Calculated properties

[LAK on r2SCAN geometries] amorphous In-Ga-Zn oxide (In:Ga:Zn = 2:3:1), O atom (bonded to 3 Ga; 2.83 Å from the defect) at an O vacancy with one H 3.9 Å away (charge -1; as H on metal; the missing O was bonded to 1 In, 2 Ga and 1 Zn; the metals nearest to the vacant site are Zn at 1.5 Å, Ga at 1.8 Å, Ga at 2.1 Å, Zn at 2.6 Å and In at 3.6 Å) (remark: such values missed their lab check; a learned potential made the glass; metals trap two of the electrons, and in HSE06 such forms are almost never as stable as charge +1): electric quadrupole coupling constant C_Q of the O-17 nucleus = 4.78 MHz
[harmonic transition-state theory on RPBE//rev-vdW-DF2] reaction Rh(EtCp)(chd)* → Rh(cyclo[C(CHCH3)CHCHCHCH])(chd)* + H* on Rh(100), chd: 1,3-cyclohexadiene (remark: the reactant is unbound in this method, so this means little): log10(k_1/s⁻¹), forward step, T = 200 °C = 9.8, log10(k_1/s⁻¹), forward step, T = 300 °C = 10.3, log10(k_1/s⁻¹), forward step, T = 400 °C = 10.7
[G0W0@ωB97X-D3(BJ)//ωB97X-D3(BJ)] gaseous OsO3F2, name: difluorotrioxoosmium (remark: not checked against measurements): electron binding energy of occupied level 7, numbered downward from the highest with degenerate levels taken together = 18.4 eV, electron binding energy of occupied level 8, numbered downward from the highest with degenerate levels taken together = 18.4 eV, electron binding energy of occupied level 9, numbered downward from the highest with degenerate levels taken together = 18.9 eV, electron binding energy of occupied level 10, numbered downward from the highest with degenerate levels taken together = 31.2 eV, electron binding energy of occupied level 11, numbered downward from the highest with degenerate levels taken together = 32.2 eV, electron binding energy of occupied level 12, numbered downward from the highest with degenerate levels taken together = 36.8 eV
[ωB97X-D3(BJ)] vapor-phase ligand metathesis of ScH₂Br with SiH₄ giving ScH₃ and SiH₃Br: r(Sc–Br) of the reacting bond in the first reactant = 2.44 angstrom, MBO(Sc–Br) for the reacting bond in the first reactant = 1.01, q(Sc) (Hirshfeld, reactant 1) = 0.69 e, internuclear distance of the reacting Si–H bond in the second reactant = 1.48 angstrom, MBO(Si–H) for the reacting bond in the second reactant = 0.96, Hirshfeld charge on Si in the second reactant = 0.29 e
[RPBE//r2SCAN+rVV10] clean cation-polar (A) InP(111)-2×2 surface, reaction CCl4(g) → CCl3* + Cl* (dissociative adsorption; CCl3 goes to the P atom and Cl to the In atom) at two bonded surface atoms (bare In and bare P), lateral cell area of 1.80 nm² (remark: r2SCAN+rVV10 missed its lab check on barriers): energy barrier measured from the adsorbed state = 0.39 eV, transition-state energy relative to the separated reactants = 0.61 eV, reverse barrier = 0.60 eV, overall energy barrier (largest rise from any state to a later one) = 0.61 eV
[rev-vdW-DF2] Si₃H₈(ads) on Mo₃Si(110) with Si termination and a precoverage of 8.9 Si/nm², lateral cell area: 1.35 nm²: sum of net atomic Bader charges over the adsorbate = -0.05 e, work function change upon adsorption, ΔΦ = -0.05 eV, highest harmonic vibrational frequency of the adsorbate = 2155 cm⁻¹
[r2SCAN on HSE06 geometries] wurtzite GaN, Nᵢ–Fe_{Ga} center, charge +2, spin 2, about C1 symmetry, nucleus: Ga with 4 N at 1.93 to 1.96 Å, 3.2 Å from the atom with the most spin, mean of 2 alike (remark: may be spin-contaminated; the isotropic part lacks core polarization; in a test radical the isotropic part was over 25% off the all-electron value): A_iso(⁶⁹Ga) = 8.79 MHz, ⁶⁹Ga anisotropic hyperfine parameter b (A∥ = a + 2b) = 1.53 MHz
[DFT (r2SCAN)] B4 ZnO, Si_{Zn}–Ag_{Zn} center, charge +2, C1 symmetry, atom: the defect's Si, with 4 O as neighbours: highest local vibrational mode (LVM) frequency with only this atom allowed to move = 649 cm⁻¹, second-highest vibrational wavenumber from the single-atom partial Hessian (all other atoms frozen) = 607 cm⁻¹, Einstein wavenumber along the softest principal axis (all other atoms fixed) = 601 cm⁻¹
[DFT (PBEsol)] Zr-doped layered hexagonal ZnO with charge-compensating cation vacancies (Zr on 4.17%, vacancies on 4.17% of cation sites), layers held flat, stress-free, Zn₄₄Zr₂O₄₈ SQS supercell, one configuration (remark: the same calculation in HSE06 missed its lab check): calculated band gap E_g (counting any defect levels) = 0.87 eV
[PBEsol ΔSCF on r2SCAN+rVV10 geometries] hydroxylated (1̄11) surface of monoclinic HfO₂ (2.3 terminal OH/nm², 2.3 bridging OH/nm², 2.3 H₂O/nm²), Cl atom (bonded to Mo) of intact adsorbed MoO2Cl2, 0.76 nm⁻² coverage (remark: not checked against measurements; a bond of the surface opens): Cl 2p3/2 core-level shift (CLS) from the line of Cl bound to Mo in gas-phase MoO₂Cl₂ = -2.80 eV
[PBEsol on rescaled r2SCAN geometries] added helium atom in amorphous Ru₅₀Ta₅₀, in one cell, at the most stable site, with nearby atoms Ta 1.96, Ru 2.42, Ru 2.56 Å away, without zero-point energy (remark: not checked against measurements; a site's energy may be too low, if the glass itself settled; a learned potential made the glass): minimum solution energy per He atom, referenced to gaseous He = 2.85 eV
[r2SCAN+rVV10] clean Cu(110), gain peak (mostly the antisymmetric C-H stretch of CH3 bonded to Si; the lower in wavenumber of 2 such) in the infrared difference spectrum (after less before, reacting groups only, field normal to the surface, 20 cm-1 line width) of the step SiMe3(NMe2) → SiMe3* + NMe2*, A_cell = 1.1 nm² (remark: such values missed their lab check in r2SCAN+rVV10; the product may have lower forms): ν̃_harm = 3058 cm⁻¹
[r2SCAN with semicore states] a-GaZnO (Ga:Zn = 2:1), O atom (bonded to 3 Ga at 1.86 to 1.95 Å), pristine, quenched model 8 (remark: such values missed their lab check; a learned potential made the glass): electric quadrupole coupling constant C_Q of the O-17 nucleus = 7.01 MHz
[r2SCAN on r2SCAN+rVV10 geometries] Ru(0001) surface with a monolayer of hydrogen adsorbed at fcc hollow sites, surface Ru atom (bonded to 3 H and 9 Ru, and to P of the adsorbate; 0.4 Å above the adsorbate-free surface's top heavy atom) beside intact adsorbed PCl3, 0.99 nm⁻² coverage: Bader atomic charge q(Ru) in the electronic ground state = 0.16 e, final-state Bader charge of Ru, including the core-hole charge = -0.16 e
[DFT (r2SCAN)] amorphous Ga-Zn oxide (Ga:Zn = 5:1), O atom (bonded to 3 Ga; 2.85 Å from the defect) at an O vacancy (charge 0; the missing O was bonded to 3 Ga; nearest metals Ga at 1.5 Å, Ga at 1.5 Å, Ga at 2.0 Å, Ga at 3.2 Å and Zn at 3.3 Å) (remark: such values missed their lab check; a learned potential made the glass): electric quadrupole coupling constant C_Q of the O-17 nucleus = 6.10 MHz, EFG tensor asymmetry = 0.52
[DFT (r2SCAN)] amorphous InGaZnO_x (In/Ga/Zn molar ratio 1/2/1), O atom (bonded to 2 Ga and 1 Zn; 3.14 Å from the defect) at interstitial H (charge -1; as a hydroxyl; nearest metals Ga at 2.5 Å, In at 2.7 Å, In at 3.0 Å, Ga at 3.1 Å and Zn at 3.1 Å) (remark: not checked against measurements; a learned potential made the glass; it may ionize in a larger cell; metals trap two of the electrons, and in HSE06 such forms are almost never as stable as charge +1; without the cell's charged background, about 0.2 eV higher per unit of positive charge; with the core hole its sign may differ): O 1s XPS binding energy shift (initial-state approximation) referenced to the mean of all O sites in the defect-free film = 0.06 eV, initial-state ΔBE(O 1s) vs. the same atom without the defect = -0.06 eV
[TASK] interstitial H near the interface of SiO2 on Si(001) (model 2), 0.1 Å into the Si from interface 1, bonded to 2 Si at charge +1, bonded to 1 Si at charge -1 (remark: one site in one model; a metastable level in HSE06; includes a wider rearrangement of the stack; its rebonding leaves an atom further out short of a bond; its depth differs with its charge; the same calculation in HSE06 missed its lab check): energy of the +1/0 charge transition level above the valence-band maximum of silicon = 0.55 eV
[LAK on r2SCAN geometries] amorphous InGaZnO_x (In/Ga/Zn molar ratio 3/2/1), O atom (bonded to 2 In and 1 Ga at 1.85 to 2.15 Å), pristine, quenched model 6 (remark: such values missed their lab check; a learned potential made the glass): electric quadrupole coupling constant C_Q of the O-17 nucleus = 4.95 MHz
[RPBE//r2SCAN+rVV10] β-Si₃N₄(0001) surface with 6.0 NH₂ groups and 6.0 NH groups per nm², etch step (*N)2(*NH)SiF + HCl(g) + NH3(g) → (*N)2SiClF···*NH2 + NH3(g) (HCl adding across the Si-N back bond (to *NH), with NH3 as the proton's relay), 1.50 nm² slab model (remark: r2SCAN+rVV10 missed its lab check on barriers; a higher saddle may lie on the way; a proton is already shared or passed in the adsorbed state; the saddle covers only a later part of the step): activation energy E_a with respect to the adsorbed reactant state = 3.17 eV
[ωB97X-D3(BJ)] WH(O)₂Cl + AlH₃ → WH₂(O)₂ + AlH₂Cl ligand-exchange transition state in the gas phase, singlet PES, step 1/2: abs(ν_imag) = 481 cm⁻¹, d(W–Al) of the additional bond between the reactants = 2.84 angstrom, Mayer bond order (MBO) of the additional W–Al bond linking the reactants = 0.16, d(O–Al) of the additional bond between the reactants = 1.82 angstrom, Mayer bond order (MBO) of the additional O–Al bond linking the reactants = 0.79, net Hirshfeld charge on the first reactant moiety = -0.16 e
[ωB97M-V//ωB97X-D3(BJ)] gas-phase abstraction Co(Me-amd)2 + CH3 → Co(CH3NC(CH2)NCH3)(Me-amd) + CH4, Me-amd: N,N'-dimethylacetamidinate (remark: this method missed its lab check on activation energies): activation enthalpy at 298 K (from separated reactants, quintet path) = 43.8 kJ/mol
[DD-PBE0 on HSE06 geometries] C (space group Fd-3m), Mg on C's site next to O on C's site, charge +1, spin 3/2, about Cs symmetry, nucleus: C with 3 C at 1.47 to 1.51 Å and 1 Mg at 1.87 Å, 3.27 Å from the atom with the most spin, mean of 2 alike (remark: the ground state is unsure): A_iso(¹³C) = 20.1 MHz, ¹³C anisotropic hyperfine parameter b (A∥ = a + 2b) = 18.1 MHz, spin density integrated over the atom's Voronoi cell = 0.437 electrons
[r2SCAN+rVV10] (111)-oriented bixbyite In₂O₃ with a clean surface, ligand transfer O* + TaF5 → O-TaF4* + F*, which hands F to a top In atom (originally bonded to 5 O), A = 1.78 nm² per surface cell (remark: not checked against measurements): initial-state adsorption energy E_ads (negative values indicate binding) = -2.88 eV
[ωB97M-V/SMD//B3LYP-D4] the aqueous cleavage of the Ge-O bond of GeH(SiH3)2-OH (a cluster model of SiGe) by HF2⁻, 3 further explicit waters, etchant at 1 mol/L, associative path (remark: this method missed its lab check): ΔE_elec of the reactant complex vs. separated reactants = -34.7 kJ mol⁻¹, electronic energy of intermediate 1 (adduct) referenced to the infinitely separated reactants = -24.9 kJ mol⁻¹, second-step (2 H transfers) transition-state electronic energy relative to the reactants at infinite separation = -4.3 kJ mol⁻¹, electronic energy ΔE of intermediate 2 (adduct) referenced to the free reactants = -44.2 kJ mol⁻¹, electronic energy ΔE of the product complex referenced to the free reactants = -57.7 kJ mol⁻¹